Computed values

At the HSE06 level, BaCu2O4 (Cmmm) (temperature: 300) shows a largest eigenvalue of the κ_l tensor at 300 K (HSE06 + BTE) of 31.12 W m-1 K-1, a Tr(κ_L)/3 of the isotope-pure crystal at 300 K from the phonon Boltzmann equation with HSE06 of 13.54 W m-1 K-1, a four-phonon scattering rate normalized to the total rate for heat-carrying phonons at 300 K (BTE at the HSE06 level) of 9.9 %, a cutoff MFP giving half of the total lattice thermal conductivity at 300 K by the BTE with the HSE06 hybrid functional of 14.8 nm, a κ_ph(300 K) along a from HSE06 Boltzmann transport calculations of 31.12 W m-1 K-1 and a HSE06 phonon thermal conductivity in the b direction at 300 K from Boltzmann transport theory of 3.81 W m-1 K-1.
According to HSE06, Pd₂TiO₆ (P2₁/m) (temperature: 300) has a largest eigenvalue of the κ_l tensor at 300 K (HSE06 + BTE) of 45.47 W m-1 K-1, a Tr(κ_L)/3 of the isotope-pure crystal at 300 K from the phonon Boltzmann equation with HSE06 of 23.54 W m-1 K-1, a four-phonon scattering rate normalized to the total rate for heat-carrying phonons at 300 K (BTE at the HSE06 level) of 8.2 %, a cutoff MFP giving half of the total lattice thermal conductivity at 300 K by the BTE with the HSE06 hybrid functional of 80.7 nm, a κ_ph(300 K) along a from HSE06 Boltzmann transport calculations of 15.12 W m-1 K-1 and a HSE06 phonon thermal conductivity in the b direction at 300 K from Boltzmann transport theory of 45.47 W m-1 K-1.
At the HSE06+D3 level, InC₃Te (R3̄m) (temperature: 300) (remark: without scattering by electrons) shows a largest eigenvalue of the κ_l tensor at 300 K (HSE06 + BTE) of 164.76 W m-1 K-1, a Tr(κ_L)/3 of the isotope-pure crystal at 300 K from the phonon Boltzmann equation with HSE06 of 122.31 W m-1 K-1, a κ_ph(300 K) along a from HSE06 Boltzmann transport calculations of 164.76 W m-1 K-1, a HSE06 phonon thermal conductivity in the b direction at 300 K from Boltzmann transport theory of 164.76 W m-1 K-1 and a κ_L,c (300 K, BTE, HSE06) of 1.24 W m-1 K-1.
At the HSE06 level, ZnBeTe2 (P-4m2) (temperature: 300) shows a largest eigenvalue of the κ_l tensor at 300 K (HSE06 + BTE) of 16.31 W m-1 K-1, a Tr(κ_L)/3 of the isotope-pure crystal at 300 K from the phonon Boltzmann equation with HSE06 of 15.27 W m-1 K-1, a four-phonon scattering rate normalized to the total rate for heat-carrying phonons at 300 K (BTE at the HSE06 level) of 13.4 %, a cutoff MFP giving half of the total lattice thermal conductivity at 300 K by the BTE with the HSE06 hybrid functional of 95.8 nm, a κ_ph(300 K) along a from HSE06 Boltzmann transport calculations of 16.31 W m-1 K-1 and a HSE06 phonon thermal conductivity in the b direction at 300 K from Boltzmann transport theory of 16.31 W m-1 K-1.